Computed values

clean (10-10) surface of GaN, surface Ga atom (bonded to 3 N, and to O of the adsorbate; 0.1 Å above the adsorbate-free surface's top heavy atom) beside reacted RuO4 (split into O3Ru (on Ga and N) and O (on Ga)), surface coverage 1.01 nm⁻² by PBEsol ΔSCF on r2SCAN+rVV10 geometries (remark: its lab check passed, but had no case like this; its calibration, in a metal, may not carry over; other products may be lower; less sure, as electrons probably drifted into a level that the hole pulls down) → Ga 2p3/2 core ionization energy (relative to the vacuum level of the surface with no adsorbate, calibrated using one experimental peak) 1122.22 eV